Calculations on IrLaSr [P3m1, trigonal] with HSE06 hybrid DFT (remark: without LO-TO splitting) yield a top optical phonon of 143 cm⁻¹. Calculations on Ti2AlSiGe [Imm2] with r2SCAN meta-GGA yield an energy of formation of -0.5 eV per atom. With r2SCAN meta-GGA, we obtain for VO [P4/nmm, tetragonal] a lowest optical phonon at the zone centre (negative if imaginary) of 114.4 cm⁻¹. Experimentally, unstrained AlP (F-43m) has a refractive index of 3.03 (near the band-gap wavelength). Experimentally, unstrained AlP (cubic, F-43m) has an electronic permittivity of 7.4. Calculations on AlP [P42/mnm] (-1.5% biaxial strain in the (100) plane) with SG4 yield a lowest optical phonon at the zone centre (negative if imaginary) of 40.18 cm⁻¹, a mean electronic relative permittivity of 8.259 and a long-wavelength refractive index (mean over directions) of 2.874. Calculations on Mo5Nb2Ta [I4/mmm, tetragonal] with r²SCAN+SOC yield an energy of formation of -0.1 eV per atom. With TM, we obtain for Zr2S3Te [P3m1] (-1% biaxial strain in the (0001) plane) a density of states within about 0.2 eV of the Fermi level of 0.246 states/eV per atom. With GGA-PBEsol, we obtain for ZnCd4SeTe4 [I-4m2, tetragonal] a lowest optical phonon at the zone centre (negative if imaginary) of 29.28 cm⁻¹. Calculations on corundum V2O3 (+2% biaxial strain in the (11-20) plane, other dimensions held) with GGA-PBEsol yield a lowest optical phonon at the zone centre (negative if imaginary) of 213.3 cm⁻¹.